Simulation summary

| Compound | Symmetry | Case | Theory | Remark | Transition level above valence band (+2/0) [eV] | Transition level below conduction band (+2/0) [eV] |
|---|---|---|---|---|---|---|
| magnesium aluminium oxide spinel | Fd-3m | sodium dopant on an aluminum site ($\mathrm{Na_{Al}}$) | DD-RSH-CAM | the host's gap may be too wide | 1.77 | 7.46 |